SevenNet-0 (machine-learned potential) gives the Pt-Au compound Pt5Au [P4/mmm, tetragonal] ((001)-plane biaxial strain: +1.2%) (remark: without LO-TO splitting) a highest zone-center phonon of 129 cm-1. DFT-HSE06 gives ilmenite-type ZnSnO3 [R-3] (+2.4% uniaxial strain along [0001]) (remark: without LO-TO splitting) a highest zone-center phonon of 638 cm-1.